DFT results

α-cristobalite SiO2(101) with 4.9 single silanols per nm², C atom (in C7H15N2, which has no bond to the surface; bonded to 3 H and C; one of 2 alike) of reacted N,N'-dimethyl-2,4-pentanediimine (enamine) (turned into C7H15N2 (with H from the slab, with no bond to the surface)), coverage 0.61 per nm² by r²SCAN ΔSCF on r²SCAN+rVV10 geometries (remark: not checked against measurements; other products may be lower) => core-level C 1s binding-energy shift (relative to C bonded to 3 H and C in gaseous Hnacnac, 1.50 Å from its heavy neighbour) 0.47 eV, initial-state part of the C 1s shift (relative to C bonded to 3 H and C in gaseous Hnacnac, 1.50 Å from its heavy neighbour) 1.07 eV, final-state (screening) part of the C 1s shift (relative to C bonded to 3 H and C in gaseous Hnacnac, 1.50 Å from its heavy neighbour) -0.60 eV